Calculated properties

Q: What does rVV10 give for Pb4AtI7 (space group Cm, no. 8)?
A: The ΔHf is -1.0 eV atom⁻¹.

Q: What does HSE06 give for NaCl-type ZnS?
A: The calculated minimum vertical band gap is 3.441 eV.
Experimentally, ZnS (sphalerite, F-43m) has a band gap of 3.6 eV (at Γ).

Q: What does r2SCAN give for Ca2AsN3 (space group Cmc21)?
A: The hole effective mass mh* harmonically averaged over directions is 2.619 mₑ.

Task: estimate the LAK result for niobium tin selenide (NbSn2Se6) (space group C2/m, no. 12) (at a pressure of 1.5 GPa).
Answer: calculated bandgap energy 0.0 eV

Task: estimate the HSEsol result for Kr (space group Im-3m, no. 229).
Answer: conduction-band effective mass 0.53 mₑ
As measured, Kr (solid, Fm-3m) has an electron mass of 0.5 m_e (from Wannier series of methyl iodide impurity, impurity absorption spectra).

Task: estimate the LDA result for C2H8ClN5O (space group P-1, no. 2).
Answer: calculated bandgap energy 4.4 eV

Task: estimate the LDA result for C15H26O3S (space group P1, no. 1) (at a pressure of 1 GPa) (remark: doubtful: the cell may not be fully relaxed).
Answer: calculated bandgap energy 4.2 eV

Q: What does r2SCAN give for La3GeN (space group Pm-3m, no. 221)?
A: The ΔHf is -1.1 eV atom⁻¹.

Task: estimate the PBEsol result for magnesium zirconium oxide (MgZrO3) (space group R-3, no. 148).
Answer: volume per atom 12 Å^3/atom

Task: estimate the r2SCAN result for the Nb-Mo-Ru-Ni compound NbMoRuNi (space group F-43m, no. 216).
Answer: N(E) within ~0.2 eV of EF 1.312 states/eV per atom and average electron speed at the Fermi level 2.292 10⁵ m/s

Task: estimate the SevenNet-l3i5 (machine-learned potential) result for cesium potassium rubidium telluride (Cs3KRb2Te6) (space group Imm2, no. 44) (remark: doubtful: it relaxed to a cell whose proportions differ from the given one's by over 8%; without LO-TO splitting).
Answer: maximum zone-center phonon frequency (no LO-TO splitting) 185 cm⁻¹

Q: What does PBEsol give for B2PSb (space group R3m, no. 160)?
A: The Debye temperature from elastic constants is 622.1 K.

Task: estimate the GAM result for In2CN2O2 (space group P63/mmc, no. 194).
Answer: volume per atom 13 Å^3/atom

Task: estimate the rSCAN result for NaLuTe2 (space group R-3m).
Answer: hole effective mass mh* harmonically averaged over directions 0.325 mₑ

Q: What does SG4 give for Nb5C4N (space group R-3m, no. 166) (at a pressure of 5 GPa)?
A: The volume per atom is 11 Å^3/atom.

Task: estimate the r2SCAN result for the Lu-Zn-Sn compound LuZnSn2 (space group P4/nmm, no. 129).
Answer: unit-cell parameter a 4.281 Å, cell length c 9.709 Å, density 8.918 g/cm3 and average nearest-neighbor distance ⟨dNN⟩ 2.926 Å